First-principles data

WBeN2(0001) slab (P63mc, #186) / DFT (r2SCAN) (remark: may be polar) / E_surf: 2.4 J m⁻²